Calculated properties

compound	symmetry	case	theory	remark	highest zone-center phonon frequency [cm⁻¹]
AlGaO3	R3c	biaxial ε_∥ = +3.6%, (0001) plane	r²SCAN	without LO-TO splitting	679
Zn2SSe	P-4m2	-	Stillinger-Weber (force field)	without LO-TO splitting	441
LiTaO3	Cmcm	-	GGA-PBEsol	without LO-TO splitting	878
Ca3PCl3	Pm-3m	[110]–[001] shear strain: +2.4%	GGA-PBEsol	without LO-TO splitting	278